α-cristobalite SiO2(101) with 4.9 F per nm², ligand transfer F* + SnCl4 → Cl* + SnFCl3, which hands Cl to a top Si atom (originally bonded to 3 O and 1 F), 1.63 nm² cell; ωB97M-V//r2SCAN+rVV10 with a CCSD(T) cluster correction (remark: r2SCAN+rVV10 missed its lab check on barriers); activation energy from the adsorbed state: 1.74 eV; TS energy relative to separated reactants: 1.37 eV; barrier for the reverse step, starting from the adsorbed products: 0.90 eV; overall barrier including desorption (largest rise from any state to a later one): 1.74 eV
(0001) face of β-Si3N4 bearing 6.0 NH2 and 6.0 NH per 100 Å², reaction Ga-N-H* + SiH2I2 → Ga-N-SiH2I* + HI (next cycle's ligand exchange; following N-H* + GaMe3 → N-GaMe2* + CH4 and then N-GaMe2* + NH3 → N-GaMe(NH2)* + CH4 and then N-GaMe(NH2)* + NH3 → N-Ga(NH2)2* + CH4; the grafted Ga is bonded to one N and one NH2 of the surface), calculated in a cell of 1.50 square nanometers; RPBE//r2SCAN+rVV10 (remark: r2SCAN+rVV10 missed its lab check on barriers; a higher saddle may lie on the way); activation energy from the adsorbed state: 0.87 eV; E_TS relative to the separated reactants: 0.32 eV; reverse activation energy from an intermediate: 1.04 eV; overall energy barrier including desorption (largest rise from any state to a subsequent one): 0.96 eV
H-terminated Ge(001)-(2×1), reaction AsH3(g) + H* → AsH2* + H2(g) (exchange with a surface group; the two bonds swap partners) at a surface Ge atom, cell cross-section 2.56 nm² parallel to the surface; ωB97M-V//r2SCAN+rVV10 (remark: not checked against measurements); activation energy from the adsorbed state: 2.36 eV; transition state energy with respect to the isolated reactants: 2.09 eV; ΔE‡_rev (adsorbed products): 2.58 eV; overall energy barrier including desorption (largest rise from any state to a later one): 2.36 eV